Computed values

LDA run on Mg5Si3 (I4/mcm), point defect Pb_Si (5-fold site), 8.33% Pb finished: near-Fermi-level density of states (DOS, window half-width ≈ 0.4 eV) = 0.360 states/eV per atom